Simulation summary

At the r2SCAN+D3(BJ) level, monoclinic GeSiAs2O in #9 shows a calculated smallest direct gap of 1.252 eV.